When AgIn5Te8 (C2) is calculated with r²SCAN+rVV10, the mean Bader charge on silver atoms is 0.11 e, the mean Bader charge on indium atoms is 0.80 e and the mean Bader charge on tellurium atoms is -0.51 e.
We ran r2SCAN on orthorhombic V6CrNi (Cmmm, No. 65) and found that its modulus of the nickel nuclear quadrupole coupling e²Qq/h is 7.94 MHz and its highest zero-field quadrupole resonance frequency of the Ni nuclei is 4.17 MHz.
We ran r2SCAN on cubic Na3CeF8 (Pm-3m, No. 221) and found that its reflectance at 450 nm is 4 %, its reflectance at 550 nm is 3 %, its reflectance at 633 nm is 2 % and its reflectance at 650 nm is 2 %.
When orthorhombic NbMoIrPt (Pmmm, No. 47) is calculated with r2SCAN, the absorptive part of the interband relative permittivity at 0.5 eV is 43, the absorptive part of the interband relative permittivity at 0.75 eV is 31, the absorptive part of the interband relative permittivity at 1 eV is 28, the absorptive part of the interband relative permittivity at 1.25 eV is 29, the absorptive part of the interband relative permittivity at 1.5 eV is 34 and the absorptive part of the interband relative permittivity at 2 eV is 34.
We ran r²SCAN + spin-orbit coupling on trigonal Rb3CaCd2F9 (P-3m1, No. 164) and found that its valence-band spin-splitting energy is 0.00 meV, its valence-band spin-splitting coefficient α is 0.00 eV Å, its conduction-band spin splitting is 0.00 meV and its linear spin-splitting coefficient of the conduction band is 0.00 eV Å.
We ran r2SCAN on monoclinic CrFe3P4 (Pm, No. 6) and found that its 3d orbital population per Cr atom (occupied states) is 5.4, its occupied Cr 3d band centre relative to EF is -2.69 eV, its 3d orbital population per Fe atom (occupied states) is 7.0, its occupied Fe 3d band centre relative to EF is -2.64 eV, its 3p orbital population per P atom (occupied states) is 3.5 and its occupied P 3p band centre relative to EF is -5.18 eV.
We ran r2SCAN on orthorhombic La3Ni2Cu2Si4 (Immm, No. 71) and found that its g(EF) is 0.67 per eV per atom.
We ran r²SCAN shifted to the HSE06 gap on triclinic Rb7NaZn2O6 (P-1, No. 2) and found that its real part of the refractive index at 589 nm with the electric field 22° off the b axis is 1.74, its 589 nm refractive index for polarization 22° off the c-axis is 1.81 and its RI at 589 nm (vibration direction 36° from a) is 1.82.
We ran r2SCAN on monoclinic PbHf(AsO4)2 (C2/m, No. 12) and found that its hole effective mass along a direction 5° from [10−1] is 1.0 m_e, its hole effective mass along a direction 2° from [101] is 2.2 m_e and its hole effective mass along the b axis is 4.3 m_e.
We ran r²SCAN+rVV10 on monoclinic C16H17N5O2 (Cc, No. 9) and found that its electron effective mass is 8.60 m_e.
When monoclinic EuPSe3 (P21/c, No. 14) is calculated with r²SCAN+rVV10 shifted to the HSE06 gap, the n (E ∥ b, λ = 589 nm) is 2.85, the 589 nm refractive index for polarization 60° off the c-axis is 2.87 and the RI at 589 nm (vibration direction 26° from a) is 2.92.
We ran r²SCAN+rVV10 on tetragonal Ba2Sr4Bi3F2 (I4/mmm, No. 139) and found that its magnetization is 0.021 T and its spin polarisation P(EF) is 62 %.
When rhombohedral NiMnI4 (R-3m, No. 166) is calculated with r²SCAN+U+rVV10, the modulus of the manganese nuclear quadrupole coupling e²Qq/h is 3.96 MHz and the highest zero-field quadrupole resonance frequency of the Mn nuclei is 1.19 MHz.
When trigonal LiCdScCl6 (P-31c, No. 163) is calculated with r²SCAN shifted to the HSE06 gap, the optical absorption edge at 1 μm⁻¹ (direct transitions only) is 5.24 eV, the calculated E_onset − Eg is 0.03 eV, the optical absorption edge at 10 μm⁻¹ (direct transitions only) is 5.34 eV, the coefficient of direct absorption for 589 nm light is 0.00 per μm and the photovoltaic efficiency limit of a 0.5 μm film from direct optical transitions is 0.0 %.
When tetragonal YPd15Bi4 (P4/mmm, No. 123) is calculated with r2SCAN, the 6p orbital population per Bi atom (occupied states) is 3.0 and the occupied Bi 6p band centre relative to EF is -4.72 eV.
We ran r2SCAN on orthorhombic Ni3Cu (Cmmm, No. 65) and found that its Ni 3d contribution to N(EF) in states per eV per Ni atom is 1.09 and its Cu 3d contribution to N(EF) in states per eV per Cu atom is 0.15.